First-principles data

r²SCAN gives the CuAu(001) surface (#123) (L10, slab 17.9 Å, cell 1×1, relaxed, d = 1.79 Å at the cut, Cu- and Au-terminated faces, Cu face, Au at depth 1.71 Å below the outermost atom) a vertical shift from the bulk lattice site (positive towards the vacuum) of 0.01 Å, a magnitude of the lateral shift from the unrelaxed bulk position of 0.00 Å, a Bader effective charge Q of -0.36 e and a shortest Au-Cu interatomic distance of 2.638 Å. harmonic transition-state theory on optB88-vdW//rev-vdW-DF2 gives MoCl5* + Zn* → MoCl4* + ZnCl* on Mo(110) (14.3 Zn/nm² precoverage) (1.12 nm² surface supercell) (remark: the same calculation in rev-vdW-DF2 missed its lab check on clean surfaces' barriers; close to its periodic image, so may depend on the cell's size; the path may rise further; only an estimate, as no saddle converged; may be too fast, as any rise to the separated fragments isn't counted) a log10 k_fwd (s⁻¹ per site, unit coverages) at 200 °C of 9.9, a log10 k_fwd (s⁻¹ per site, unit coverages) at 300 °C of 10.2 and a log10 k_fwd (s⁻¹ per site, unit coverages) at 400 °C of 10.5. HSE06 ΔSCF predicts that an O atom (bonded to 3 Ga at 1.89 to 2.09 Å and 1 In at 2.41 Å; 2.3 Å from the defect's centre; 6.5 Å into the amorphous InGa3Zn2O8 from the interface) at an O vacancy (charge 0; 6.5 Å into the amorphous InGa3Zn2O8 from the interface) in a stack of amorphous Al2O3/amorphous InGa3Zn2O8 heterostructure (remark: atoms' shifts narrowly missed their lab check; one small model of the interface) has an E_B(O 1s, with defect) − E_B(O 1s, same atom without defect) of -0.22 eV. r2SCAN+rVV10 gives the reaction AlMe2* → AlMe* + Me* (further dissociation; following AlMe3 → AlMe2* + Me*; the grafted Al is bonded to three Cu of the surface) on clean Cu(111) (surface cell area 0.88 nm²) an E_ZPE(TS) − E_ZPE(initial state) of 0.00 eV and a zero-point correction to ΔE_rxn of -0.01 eV. r²SCAN gives an O atom (bonded to 3 Ga; 3.76 Å from the defect) at interstitial H (charge -1; as a hydroxyl; nearest metals Ga at 2.6 Å, In at 2.7 Å, Ga at 2.8 Å, Ga at 2.9 Å and Ga at 3.2 Å) in amorphous In-Ga oxide (In:Ga = 1:5) (remark: not checked against measurements; a learned potential made the glass; metals trap two of the electrons, and in HSE06 such forms are almost never as stable as charge +1; includes a lasting rearrangement of the glass; without the cell's charged background, about 0.2 eV higher per unit of positive charge; with the core hole its sign may differ) an initial-state contribution to the O 1s binding energy shift from the average over O atoms in the defect-free film of 0.16 eV and a change in the atom's initial-state O 1s binding energy on introducing the defect of 0.15 eV. r²SCAN gives an O_i center in hexagonal lanthana (#164) (μ_tot(q = +2) = 0 μB, μ_tot(q = +1) = 1 μB, q = +1 in a metastable atomic configuration) (remark: one charge is never the lowest (negative U); this method missed its lab check) a (2+/+) CTL above the VBM of 0.08 eV and a (2+/+) CTL below the CBM of 4.14 eV. r²SCAN predicts that the Si_Hf–Si_Hf complex in monoclinic hafnia (#14) (charge +1, C1 symmetry, atom: the defect's Si with the longer distance to its nearest O, with 5 O as neighbours) has a maximum eigenvalue of the atom's 3×3 on-site Hessian block (all other atoms frozen) of 31.3 eV/Å², a second-largest eigenvalue of the single-atom Hessian (all other atoms frozen) of 25.0 eV/Å² and a self-force constant along the softest principal axis with the rest of the lattice frozen of 18.7 eV/Å². r2SCAN+rVV10 gives the reaction Si-H + HCl → Si-Cl + H2 of one molecule with one Si-H bond in hydrogenated amorphous silicon carbonitride (SiCN:H) with 21% H (modelled as Si46N32C26H28) (at one 1.49 Å bond picked for a low transition state, with the attacked Si bonded to 1 H and 3 C, and the leaving H to 1 Si, with the molecule beside it, before it reacts) (remark: the glass is a bond-switching model) a q_Bader(attacked Si) of 2.73 e, a net Bader charge on the departing H of -0.65 e, an AIM charge on the chlorine atom from the reactant molecule of -0.42 e and a Bader charge on the transferred H atom of 0.34 e. r2SCAN+rVV10 predicts that Sb cluster with 6 atoms on Ir(111) (adsorbed without reacting with the surface) (remark: this method missed its lab check; a larger cell may hold a lower, longer shape; the program warned about an electronic state) has an E(heaped or upright) − E(flat-lying) of 3.32 eV. ωB97M-V//ωB97X-D3(BJ) gives the protolytic elimination of CH4 from B(CH3)3 + HI to form BI(CH3)2 in the gas phase an Eckart tunneling correction factor for the highest transition state at 100 °C of 1.7, an Eckart tunneling correction factor for the highest transition state at 200 °C of 1.4, an Eckart tunneling correction factor for the highest transition state at 300 °C of 1.3 and an Eckart tunneling correction factor for the highest transition state at 400 °C of 1.2. ωB97M-V/SMD//B3LYP-D4 predicts that the aqueous reaction H3PO4 + Si(OH)(GeH3)3 → H2O + Si(GeH3)3(OP(O)(OH)2) (undissociated molecules at 1 mol/L in pure water, no explicit solvent) (remark: checked against only a few measurements) has a Gibbs free energy change for the reaction at 25 °C of 1.7 kJ mol⁻¹ and an electronic energy difference ΔE_el (products minus reactants) of -21.6 kJ mol⁻¹. binary-encounter-Bethe (BEB) theory on G0W0 levels//ωB97X-D3(BJ) gives gaseous HfCpH3 (name: (cyclopentadienyl)trihydridohafnium) (remark: not checked against measurements) a ⟨σ_ion v⟩ for Maxwellian electrons at kT_e = 2 eV of 6.5e-16 m³/s, a ⟨σ_ion v⟩ for Maxwellian electrons at kT_e = 3 eV of 4.9e-15 m³/s, a ⟨σ_ion v⟩ for Maxwellian electrons at kT_e = 5 eV of 2.9e-14 m³/s and a ⟨σ_ion v⟩ for Maxwellian electrons at kT_e = 10 eV of 1.4e-13 m³/s.